Simulation summary

AuMg4P4Pd9 (space group Cm, no. 8) (close pair) was studied in DFT (r2SCAN), where its average DOS within approximately ±0.4 eV of the Fermi level equals 0.236 states/eV per atom. Within HISS, N_C in C4NbTi4 (space group I4/m, no. 87) (1 in 16) is found to have an average DOS within approximately ±0.4 eV of the Fermi level of 0.273 states/eV per atom. Ti4Ni7Ge6 (space group Im-3m) was studied in LDA (VWN), where its average DOS within approximately ±0.4 eV of the Fermi level equals 0.893 states/eV per atom. Within DFT-LDA, V_Ti (q = 0) in TeTi2 (space group I4/mmm, no. 139) (27-atom cell) is found to have an average DOS within approximately ±0.4 eV of the Fermi level of 0.958 states/eV per atom. In the lab, bulk NiPSe3 (C2/m) shows an optical gap of 1.2 eV. A sheet of NiPSe3 (space group R-3) (2 layers) was studied in TM (remark: not the ground state), where its calculated Eg equals 0.16 eV. Within DFT (r2SCAN), a neutral In-on-Co antisite in CoCuIn2 (space group P4/mmm) (32-atom cell) is found to have an average DOS within approximately ±0.4 eV of the Fermi level of 0.326 states/eV per atom, a spin polarization near the Fermi level of 0.92 %, a total spin magnetic moment of the cell of 1.113 Bohr magnetons and a highest spin moment of any atom of 1.092 Bohr magnetons. Within DFT (PBEsol), a (001) film of Mg2ZnO3 (about 13 Å thick ({100} on the underlying cubic axes)) is found to have a lattice parameter along the a axis of 2.994 Å, an average nearest-neighbor distance of 2.106 Å and a vertical distance between the top and bottom atoms of 10.58 Å. Within mBEEF, Chevrel-phase Mo6Se8Sr is found to have an average DOS within approximately ±0.4 eV of the Fermi level of 0.383 states/eV per atom. Within optB86b-vdW, Mg_Zn in wurtzite-derived zinc silicon nitride (1 in 8) is found to have a calculated largest energy gap near the Fermi level of 3.450 eV and a calculated E_gap (HOMO-LUMO) of 3.450 eV. Ti2ZrMoSe7Te (space group Pm) was studied in rev-vdW-DF2 (remark: doubtful: the cell and its end members may not have kept one structure), where its mixing enthalpy with respect to Pm Ti2Zr2Se7Te and Pm Ti2Mo2Se7Te equals 31.97 meV atom⁻¹. Co_Ni (site 4 of 5) in Ni5PdPt2 (space group R3m, no. 160) (20% Co) was studied in DFT (r2SCAN), where its average DOS within approximately ±0.4 eV of the Fermi level equals 0.945 states/eV per atom, its spin polarization near the Fermi level equals -66.02 %, its total spin magnetic moment of the cell equals 5.699 Bohr magnetons and its highest spin moment of any atom equals 2.022 Bohr magnetons. The (11-20) facet of HgS3Zn2 (space group R3m, no. 160) (7.8 Å film) was studied in r2SCAN+SOC (remark: doubtful: it includes the strain energy of another functional's geometry), where its surface energy σ equals 0.33 J m-2. The (100) facet of MnTa2W (space group Pmma, no. 51) (8.9 Å film) was studied in DFT (r2SCAN), where its E_vac − EF equals 4.72 eV. A sheet of Hf2PtSe4Te2 was studied in DFT (r2SCAN) (remark: doubtful), where its E_vac − E_CBM equals 4.65 eV. Cs2CuAuI6 (space group I4/mmm) was studied in DFT (PBEsol), where its heat of formation equals -0.90 eV per atom. Within PET-MAD-S 1.6 (machine-learned potential), BiPd4Pt4 (space group I4/mmm, no. 139) is found to have an elastic modulus C44 of 50.25 GPa, a Poisson's ratio (Voigt–Reuss–Hill average) of 0.390, a longitudinal acoustic velocity (polycrystalline average) of 3.746 km s⁻¹, a transverse acoustic velocity vT in polycrystalline form of 1.589 km s⁻¹ and a Debye temperature from elastic wave velocities of 211.9 K. Within DFT (r2SCAN), AgCa4Pd (space group P4/mcc, no. 124) is found to have an average DOS within approximately ±0.4 eV of the Fermi level of 0.692 states/eV per atom. Cu_Co (site 3 of 5) in Co5Pd3 (space group R3m, no. 160) (20% Cu) was studied in DFT (r2SCAN), where its average DOS within approximately ±0.4 eV of the Fermi level equals 0.840 states/eV per atom, its spin polarization near the Fermi level equals -64.73 %, its total spin magnetic moment of the cell equals 8.5 Bohr magnetons and its highest spin moment of any atom equals 2.116 Bohr magnetons. Within MACE-MPA-0 (machine-learned potential), V_Pd (q = 0) in InPdZr6 (space group Pm-3, no. 200) (32-atom cell, from the pure elements) is found to have a formation energy of 3.47 eV. Within DFT (PBEsol), MgPtSc (space group P-62m, no. 189) is found to have a B0 of 103 GPa. Sr_Y in yttrium tetraboride (YB4) (space group P4/mbm, no. 127) (1 in 8) was studied in DFT (r2SCAN), where its lattice parameter along the a axis equals 7.128 Å, its lattice constant c equals 4.039 Å, its average distance from the dopant site to its 18 nearest neighbors equals 2.853 Å and its change in average atomic volume equals 1.261 %. HgMg3Se3Te (space group Pm, no. 6) was studied in DFT (PBEsol), where its calculated Eg equals 1.01 eV. Within r2SCAN+D3(BJ)-ATM+SOC, the (110) facet of Ba2P (space group Fd-3m, no. 227) (11.6 Å film) is found to have a surface energy σ of 0.56 J m-2. Within hybrid DFT (HSE06), Ba_Ir (q = 0) in BaGa9Ir2 (space group P6/mmm, no. 191) (24-atom cell, from the pure elements) (remark: doubtful: it includes the strain energy of another functional's geometry) is found to have a formation energy of 10.98 eV. Within DFT (r2SCAN), Sb_In (q = 0) (4-fold site) in AgIn4SbSe8 (space group R3m, no. 160) (28-atom cell) is found to have an average DOS within approximately ±0.4 eV of the Fermi level of 0.042 states/eV per atom. W_Al (4-fold site) in rhombohedral aluminum carbide (1 in 28) was studied in DFT (PBEsol), where its energy of substitution equals 3.63 eV. Within r2SCAN+SOC, the (100) facet of CdCsInP2 (space group C2/m, no. 12) (6.8 Å film) is found to have a surface energy σ of 0.28 J m-2. Within TASK, BiCs6SbTe6 (space group R3m, no. 160) is found to have a me* of 0.65 m₀. Within DFT-LDA, AlCa2Sr (space group P4/mmm, no. 123) is found to have a lowest zone-center optical phonon frequency (negative if imaginary) of 71.26 cm⁻¹. Within DFT (r2SCAN), V_Hg (q = 0) in Cu2HgS2SnTe2 (space group C2, no. 5) (32-atom cell) is found to have an average DOS within approximately ±0.4 eV of the Fermi level of 0.407 states/eV per atom. The (100) surface of FeIrPt6 (space group I4/mmm) (5.8 Å film) was studied in HISS, where its calculated Eg equals 0.00 eV. The (010) facet of PbSSnTe (space group P2_1/m, no. 11) (10.8 Å film) was studied in DFT (PBEsol), where its ionisation energy equals 4.37 eV.